Simulation summary

Formula & System & Method & Bond distance between Re and F [Å] & d(Re–O$_{oxo}$) [Å] & Rhenium–hydroxide bond length [Å] \\
\hline
aqueous [ReO3F(OH)]⁻ & distorted trigonal bipyramidal, singlet & B3LYP-D4/C-PCM with no outer waters & 2.047 & 1.725 & 1.941 \\